Computed values

Compound  Space group  Theory  Result
Cs4Pt2S2TeSe  Cm  HSE06  mean distance from Se to its 2 nearest neighbours 2.482 Å; mean distance from Te to its 2 nearest neighbours 2.613 Å
Sr2La2Ag2SeS5  Cm  r2SCAN  mean distance from Se to its 2 nearest neighbours 2.999 Å; mean distance from S to its 2 nearest neighbours 2.755 Å
Na2BeGeSe2S2  C2  r2SCAN  mean distance from Se to its 2 nearest neighbours 2.302 Å; mean distance from S to its 2 nearest neighbours 2.173 Å
W2SnSe5Te  Cm  r2SCAN+rVV10  mean distance from Se to its 2 nearest neighbours 2.575 Å